Compound & System & Method & Remark & Diffusion jump length λ [angstrom] & Largest net host-atom displacement for the hop across the barrier [angstrom] & Barrier height of that single hop above the higher of its two minima, at coarser numerical settings [eV] & Saddle-point energy of that single hop relative to its lower-energy endpoint (lower-precision settings) [eV] \\
\hline
vitreous SiO$_2$ & one Kr atom, single-cell bottleneck in a ring containing 9 silicon and 9 oxygen atoms, center-to-nearest-atom distance 2.58 Å in the pristine glass, closest approach 2.84 Å between Kr and O & r2SCAN+rVV10 & a learned potential made the glass & 6.7 & 0.2 & 0.17 & 0.63 \\